First-principles data

We ran r2SCAN+rVV10 on MnSn$_{2}$Te$_{4}$(0001) [R$\bar{3}$m, no. 166] and found that its work function is 5.0 eV.
When ScPd6Sn [P4/mmm] is calculated with r²SCAN, the density is 10.51 g/cm³, the energy above competing phases is 1 meV/atom, the cohesive energy is 4.67 eV/atom and the states at Fermi level is 0.30 per eV per atom.
We ran r2SCAN+rVV10 on CdGa4As4Se [R3m] and found that its bulk modulus is 70 GPa.
We ran r²SCAN on SeTe$_{2}$Y$_{4}$(10$\bar{1}$1) [R$\bar{3}$m, no. 166] (remark: perhaps lowered by a distortion) and found that its surface energy is 0.9 J/m2.
When Sr15Ni16TaO48 [P1] is calculated with r2SCAN+U, the density is 5.46 g/cm³ and the energy above competing phases is 68 meV/atom.
When the (001) surface of Bi [C2/m] is calculated with r2SCAN+rVV10, the surface energy is 0.4 J/m2. When Bi (phase not stated) is measured, the mean surface energy is 0.501 J/m² (509 to 518 K).
When Cu$_{7}$In$_{8}$S$_{16}$Tl [I$\bar{4}$, no. 82] is calculated with r2SCANh, the net magnetic moment is 0.0 μB/atom.
We ran HSE on As$_{2}$S$_{2}$Se [P2$_{1}$/c, no. 14] and found that its calculated band gap is 2.5 eV. In experiments on As2S2Se (amorphous), the optical gap is 1.79 eV (298 K, glass; edge at 15% transmission, 0.178 cm thick (absorption about 8 cm-1), optical transmission).
We ran r²SCAN on C$_{2}$PTi$_{3}$(10$\bar{1}$0) [P6$_{3}$/mmc, no. 194] and found that its adsorption energy of whole H2O in r2SCAN is -0.85 eV.
We ran r2SCAN+rVV10 on CaZn2F6 [P-31m] and found that its density is 4.11 g/cm³, its energy above competing phases is 24 meV/atom and its cohesive energy is 4.36 eV/atom.
When InAsTe3 [R3m] is calculated with vdW-DF-cx, the volume is 29 Å³/atom.
When Ag$_{8}$ClCu$_{16}$Sb$_{8}$Te$_{32}$ [Cm, no. 8] (nonmagnetic calculation) is calculated with r2SCAN+rVV10, the formation energy is 0.0 eV/atom.
We ran HSE on O$_{15}$Pb$_{5}$Ti$_{4}$Zr [Cmm2, no. 35] and found that its calculated band gap with spin-orbit coupling is 3.11 eV.
When GeSnTb(131) [Cmcm, no. 63] is calculated with r2SCAN+rVV10, the surface energy is 1.2 J/m2.
We ran r²SCAN on N$_{3}$ScW [C2/c, no. 15] and found that its net magnetic moment is 0.0 μB/atom.
When PtSc$_{2}$Si [Amm2, no. 38] is calculated with r²SCAN, the shear modulus is 50 GPa and the Young's modulus is 130 GPa.